GGA-PBEsol gives a neutral carbon vacancy (site 3 of 6) in trigonal ZrSiC2 [P3m1, trigonal] (36-atom simulation cell) (remark: doubtful: the moment doesn't fit the electron count, so bands are partly filled on this k-mesh) a total spin moment per cell of 0.875 μ_B and a largest local magnetic moment (spin contribution) of 0.162 μ_B.

r2SCAN0 gives substitutional antimony on the tellurium site (next to 1 Cd and 3 Mg) in trigonal ordered Cd0.5Mg0.5Te [P3m1, trigonal] (substitution level 1/18) (remark: doubtful) a total spin moment per cell of 1 μ_B.